We ran LDA on r2SCAN+rVV10 geometries on a free-standing (100) slab of antipolar orthorhombic (Pbca) HfO<sub>2</sub> with 6 cation layers (indexed with a = 10.0 Å, b = 5.2 Å, c = 5.0 Å, clean slab biaxially strained by -3%) (remark: not checked against measurements; it may have no barrier to the lower form; only metastable) and found that its abs. face-to-face vacuum-level offset is 0.04 eV.
We ran PBEsol on r2SCAN+rVV10 geometries on a free-standing (100) film of 8 cation layers cut from tetragonal (P42/nmc) Hf0.5Zr0.5O2 (indexed on a 3.6 × 3.6 × 5.2 Å cell, Hf and Zr in alternate planes, with 3 HF taken up on each face per 37 Å² cell) (remark: not checked against measurements; it may have no barrier to the lower form; sensitive to the arrangement of H; only metastable) and found that its abs. face-to-face vacuum-level offset is 0.42 eV.
When a free-standing (11-20) film of 8 cation layers cut from hexagonal (P-3m1) La2O3 (indexed on a 3.9 × 3.9 × 6.1 Å cell, with 2 H2O taken up on each face per 41 Å² cell) is calculated with r2SCAN on r2SCAN+rVV10 geometries (remark: not checked against measurements; sensitive to the arrangement of H), the abs. face-to-face vacuum-level offset is 0.01 eV.
We ran LDA on r2SCAN+rVV10 geometries on a slab model of the monoclinic ZrO<sub>2</sub> (101) surface (P21/c, free-standing, 8 cation layers) (H<sub>2</sub>O coverage of 2 per 42 Å² on each side) (remark: not checked against measurements; sensitive to the arrangement of H) and found that its abs. face-to-face vacuum-level offset is 0.00 eV.